First-principles data

Crystal & Symmetry & System & Functional & Remark & Result \\
\hline
Ru6Zn5Sn & Cmmm & - & PBEsol & - & net spin moment 0.17 μB per atom \\
KYbBr3 & Pm-3m & - & r2SCAN+SOC & 4f levels left out & hole effective mass (harmonic mean over directions) 1.396 mₑ \\
Sc2FeTl4Sn2 & I4/mmm & - & LDA & - & density of states within about 0.2 eV of the Fermi energy 0.486 states/eV per atom; largest single-site spin moment (m_max) 0.000 μ_B \\
Pt3Pd2Cu & P-3m1 & - & PET-OMat-S (machine-learned potential) & - & enthalpy of formation -0.09 eV/atom \\
1T-vanadium ditelluride & - & +0.5% uniaxial strain along [0001] & LDA & doubtful & magnetocrystalline anisotropy K per atom (K > 0 for an easy axis) -0.118 meV per atom; volumetric magnetocrystalline anisotropy K_mc (positive for easy axis, negative for easy plane) -0.763 MJ/m³ \\
Li3CuCl6 & R3 & - & PBEsol & - & largest single-site spin moment (m_max) 0.701 μ_B \\
silver thiogallate & P3m1 & +3% uniaxial strain along [11-20], other dimensions held & GLLB-SC & - & hole effective mass (harmonic mean over directions) 0.643 mₑ \\
SrLaZn2Si2 & P-3m1 & +2.25% biaxial strain in the (0001) plane & WC & - & density of states within about 0.2 eV of the Fermi energy 0.415 states/eV per atom; energy difference ΔE with respect to the unstrained lattice 10.38 meV per atom; average of the two in-plane principal stresses (tension taken as positive) 3.197 GPa \\
CoAu5 & P4/mmm & +1.5% biaxial strain in the (001) plane & OFR2 & - & density of states within about 0.2 eV of the Fermi energy 0.408 states/eV per atom; degree of spin polarisation around E_F -33.96 %; largest single-site spin moment (m_max) 1.875 μ_B; energy difference ΔE with respect to the unstrained lattice 2.794 meV per atom; average of the two in-plane principal stresses (tension taken as positive) 1.782 GPa \\
CsRbH2Cl4 & I422 & at 1.5 GPa & MACE-MPA-0 (machine-learned potential) & - & atomic volume 26.8 Å^3/atom \\
Mg3ZnSeS2Te & Fmm2 & - & HSE06 & - & atomic volume 25.1 Å^3/atom \\
InMnRh2 & P4/mmm & - & r2SCAN+SOC & - & theoretical bandgap 0.00 eV \\
C6H3Cl3 & C2/c & -0.8% biaxial strain in the (001) plane & DSH & - & theoretical direct gap E_g,dir 6.683 eV \\
LiH3O2 & C2/m & - & HSE06+D3 & - & theoretical direct gap E_g,dir 7.050 eV; hole effective mass (harmonic mean over directions) 3.225 mₑ \\
ZrNb3Se8 & R-3m & +1.2% biaxial strain in the (0001) plane & HSE06 & - & theoretical bandgap 0.00 eV \\
BeSiAs2 & Amm2 & - & r²SCAN & - & Hill shear modulus 60.33 GPa; VRH Young's modulus 144.9 GPa; Hill-averaged Poisson ratio 0.201; polycrystalline P-wave velocity 6.286 km s⁻¹; transverse wave speed c_T in a polycrystalline solid 3.847 km s⁻¹ \\